Simulation summary

At the r2SCAN level, the (10-10) face of MgSc₂Hf (#166) (film thickness 3.7 Å) (remark: doubtful: a label or description may not fit the structure that was computed) shows a surface energy σ of 1.29 J m-2. According to EAM (force field), the (001) surface of Zr2Ni7 (C2/m) (6.0 Å film) has a surface energy σ of 2.03 J m-2. According to LDA, the (110) face of K₂PdF₄ (#12) (film thickness 5.0 Å) has a surface energy σ of 0.46 J m-2. At the GAM level, the (010) face of GaAl₄PAs₄ (#8) (film thickness 4.0 Å) shows a surface energy σ of 0.48 J m-2. At the PBEsol level, the (0001) surface of CrPt3 (P63/mmc) (6.7 Å film) shows a surface energy σ of 2.04 J m-2. At the PBEsol level, the (11-20) face of Al₄PAsSb₂ (#156) (film thickness 6.2 Å) shows a surface energy σ of 0.62 J m-2. At the PBEsol level, the (010) face of Ba₂AuCu (#38) (film thickness 9.1 Å) shows a surface energy σ of 0.60 J m-2. According to PBEsol+U, the (010) face of Cu₂SiSe₃ (#9) (film thickness 17.4 Å) (remark: doubtful: it includes the strain energy of another functional's geometry) has a surface energy σ of 0.46 J m-2. According to MACE-MPA-0 (machine-learned potential), the (001) face of CoPd₂ (#12) (film thickness 11.9 Å) has a surface energy σ of 1.23 J m-2. At the MACE-MPA-0 (machine-learned potential) level, the (110) surface of TiVMoCo (P4mm) (8.5 Å film) shows a surface energy σ of 2.31 J m-2. According to HISS, the (100) surface of Ti3Ga (Pmmn) (9.2 Å film) (remark: doubtful: it includes the strain energy of another functional's geometry) has a surface energy σ of 2.22 J m-2. According to r2SCAN+D3(BJ), the (11-20) face of RbLuO₂ (#194) (film thickness 5.1 Å) has a surface energy σ of 1.35 J m-2. According to rSCAN, the (100) face of BaAg₂GeS₄ (#23) (film thickness 10.0 Å) (remark: doubtful: it includes the strain energy of another functional's geometry) has a surface energy σ of 0.37 J m-2. At the MACE-MPA-0 (machine-learned potential) level, the (11-20) face of Fe₅Co (#164) (film thickness 5.9 Å) shows a surface energy σ of 2.48 J m-2. According to LDA, the (10-11) surface of Ni2CuSn4 (R-3m) (3.6 Å film) has a surface energy σ of 1.12 J m-2. At the PET-OMat-S (machine-learned potential) level, the (110) face of V₄WIr₅ (#123) (film thickness 7.7 Å) shows a surface energy σ of 2.94 J m-2. According to HSE06, the (100) face of IrPdZnSn (#119) (film thickness 10.3 Å) (remark: doubtful: it includes the strain energy of another functional's geometry) has a surface energy σ of 1.24 J m-2. At the r2SCAN+D3(BJ) level, the (010) surface of YNb2O6 (C2/m) (5.7 Å film) shows a surface energy σ of 1.18 J m-2. Experimentally, V (bcc, Im-3m) has a mean surface energy of 2.5 J/m². At the TM level, the (001) face of V (#227) (film thickness 8.0 Å) (remark: doubtful: it includes the strain energy of another functional's geometry) shows a surface energy σ of 3.31 J m-2. At the MACE-MPA-0 (machine-learned potential) level, the (010) face of InGa₂N₂As (#44) (film thickness 5.4 Å) shows a surface energy σ of 0.66 J m-2. At the PET-OMat-S (machine-learned potential) level, the (111) surface of Ti2Co6B (Fm-3m) (16.7 Å film) shows a surface energy σ of 2.49 J m-2. At the PET-OMat-S (machine-learned potential) level, the (100) surface of CeNi2Si2 (I4/mmm) (8.0 Å film) shows a surface energy σ of 1.50 J m-2. At the LDA level, the (11-20) surface of Pt2CuIn4 (R-3m) (10.7 Å film) (remark: doubtful: it includes the strain energy of another functional's geometry) shows a surface energy σ of 1.18 J m-2. According to PBEsol, the (110) surface of Zr4WZn3 (P4/mmm) (4.7 Å film) has a surface energy σ of 1.92 J m-2.